Computed values

hexagonal ScMgIn (P63/mmc, hexagonal), (0001) facet; DFT-r2SCAN; work function: 3.67 eV
ZrPtZn5 (P4/mmm), (112) surface; DFT-r2SCAN; work function: 4.08 eV
D019 Fe3Ge (P63/mmc, hexagonal), (11-20) facet; DFT-r2SCAN; work function: 4.19 eV
rock-salt LaS, (100) facet; DFT-PBEsol; work function: 2.29 eV; vs expt.: LaS (phase not stated): work function 3.73 eV (1500 K, thermionic emission)